We ran r2SCAN+rVV10//rev-vdW-DF2 on MoO2F2(ads) → MoO2F(ads) + F(ads) on Mo(110) at a F precoverage of 10.7 nm⁻² (1.12 nm² surface supercell) (remark: the same calculation in rev-vdW-DF2 missed its lab check on clean surfaces' barriers; the layer has a lower arrangement that the search missed; the saddle has no imaginary mode on a rigid slab; the layer rearranges into a higher form than its reference, and a lower one may exist; an earlier saddle may be higher; the top lies below the separated reactants or products) and found that its energy of the transition state relative to the gas-phase reactant is -3.66 eV and its energy of the transition state less that on the clean surface, both relative to the gas is 0.45 eV.